Computed values

MoW2N3 in P3m1 by PBEsol (remark: doubtful: it includes the strain energy of another functional's geometry) -> energy of formation -0.2 eV per atom
WN (10-10) surface in P63mc, 7.5 Å thick film by PBEsol (remark: doubtful: the cells may differ in a second way, such as a distortion that only some of them made, so their differences needn't come from the stated change) -> density of states within about 0.4 eV of the Fermi level 0.582 states/eV per atom
Sn2PdAu, (11-20) film, thickness ≈ 8 Å, In substituted for the outermost Sn by PBE -> mean distance to the nearest neighbour 2.744 Å, height between the outermost atoms 6.226 Å, distance from a replaced site to the nearest atom of the rest of the film 2.744 Å
Co2Fe (11-20) surface in P-6m2, 6.1 Å thick film by PET-OMat-S (machine-learned potential) -> surface energy 2.4 J/m²